(0001)-oriented wurtzite Al0.67Sc0.33N between shorted (111)-oriented platinum electrodes, 8 cation planes thick, ordered alloy with zigzag chains of the rarer cation, fcc Pt strained to fit the film, abrupt single-domain model, with W in place of the metal of the electrode's first plane at its top interface, polarized away from the top interface, planes counted from the interface that the polarization points away from | r2SCAN+rVV10 (remark: not checked against measurements) | electronic density of states D(E_F) in cation layer 1 0.034 per eV per cation | electronic density of states D(E_F) in cation layer 2 0.0034 per eV per cation | electronic density of states D(E_F) in cation layer 3 0.00042 per eV per cation | electronic density of states D(E_F) in cation layer 4 4.6e-05 per eV per cation | electronic density of states D(E_F) in cation layer 5 0.00024 per eV per cation | electronic density of states D(E_F) in cation layer 6 0.00053 per eV per cation
slab of hexagonal wurtzite Zn0.67Mg0.33O(0001) in contact on both sides with the Zr-terminated surface of short-circuited ZrB2(0001) electrodes, 8 cation planes thick, ordered alloy with zigzag chains of the rarer cation, AlB2-type ZrB2 strained to fit the film, single domain, planes counted from the interface that the polarization points away from | r2SCAN+rVV10 (remark: not checked against measurements; an interface reacted) | electronic density of states D(E_F) in cation layer 1 0.016 per eV per cation | electronic density of states D(E_F) in cation layer 2 0.019 per eV per cation | electronic density of states D(E_F) in cation layer 3 0.014 per eV per cation | electronic density of states D(E_F) in cation layer 4 0.0081 per eV per cation | electronic density of states D(E_F) in cation layer 5 0.0035 per eV per cation | electronic density of states D(E_F) in cation layer 6 0.0017 per eV per cation
shorted metal/ferroelectric/metal capacitor with a tetragonal PbTiO3 (001) film (space group P4mm) between a SrO-ended SrRuO3(001) bottom contact and an Au(001) top contact, 17 cation planes thick, ending in TiO2, cubic perovskite SrRuO3 and fcc Au strained to fit the film, abrupt single-domain model, polarized away from the top interface, reached by spontaneous reversal from the opposite polarity, planes counted from the interface that the polarization points away from | r2SCAN+rVV10 (remark: not checked against measurements; the top electrode is strained by up to 5.7%) | electronic density of states D(E_F) in cation layer 1 0.019 per eV per cation | electronic density of states D(E_F) in cation layer 2 0.0073 per eV per cation | electronic density of states D(E_F) in cation layer 3 0.0020 per eV per cation | electronic density of states D(E_F) in cation layer 4 0.00044 per eV per cation | electronic density of states D(E_F) in cation layer 5 0.00013 per eV per cation | electronic density of states D(E_F) in cation layer 6 4.3e-05 per eV per cation
(0001)-oriented wurtzite Al0.67Sc0.33N between shorted (111)-oriented iridium electrodes, 8 cation planes thick, ordered alloy with zigzag chains of the rarer cation, fcc Ir strained to fit the film, abrupt single-domain model, polarized from bottom to top, with one N vacancy in the outermost layer at the top interface, one per 55 Å², neutral cell, planes counted from the interface that the polarization points away from | r2SCAN+rVV10 (remark: not checked against measurements) | electronic density of states D(E_F) in cation layer 1 0.039 per eV per cation | electronic density of states D(E_F) in cation layer 2 0.0031 per eV per cation | electronic density of states D(E_F) in cation layer 3 0.00061 per eV per cation | electronic density of states D(E_F) in cation layer 4 9.5e-05 per eV per cation | electronic density of states D(E_F) in cation layer 5 0.00017 per eV per cation | electronic density of states D(E_F) in cation layer 6 0.00049 per eV per cation